First-principles data

ScPtGa in Pnma was studied in r2SCAN (remark: not checked against measurements), where its a-axis Drude plasma energy squared equals 30.4 eV², its ħ²ω_p² (Drude, E ∥ b) equals 21.2 eV² and its c-axis Drude plasma energy squared equals 13.6 eV².